DFT results

| formula | case | functional | remark | result |
|---|---|---|---|---|
| a-InGaZnO₄, initially bare, after adding HF at 3.4 nm⁻² | recoil ejection of F from the surface, T = 0 K, cell area A = 1.16 nm², E_recoil = 6.529 eV, outward and ⊥ surface, F bound to 1 surface In, height −0.90 Å relative to the topmost atom, single trajectory | r2SCAN molecular dynamics | the fragment may still share charge with the slab where its flight was stopped; a learned potential made the glass | perpendicular kinetic energy E⊥ of F at 6.73 fs 5.86 eV; perpendicular kinetic energy E⊥ of F at 14.03 fs 4.66 eV; perpendicular kinetic energy E⊥ of F at 20.78 fs 3.73 eV; perpendicular kinetic energy E⊥ of F at 29.66 fs 2.85 eV; perpendicular kinetic energy E⊥ of F at 40.16 fs 2.22 eV; perpendicular kinetic energy E⊥ of F at 50.66 fs 1.86 eV |
| initially bare amorphous HfO₂ surface with O replaced by 2 F (0.8 per nm²) | recoil ejection of F from the surface, PKA: F with 2 F–Hf bonds to the surface, depth from topmost atom: 0.57 Å, E_PKA = 9.467 eV, direction: outward normal, cell: 1.19 nm², temperature: 0 K, one trajectory | r2SCAN molecular dynamics | the fragment may still share charge with the slab where its flight was stopped; a learned potential made the glass | perpendicular kinetic energy E⊥ of F at 50.77 fs 2.50 eV; perpendicular kinetic energy E⊥ of F at 60.87 fs 2.23 eV |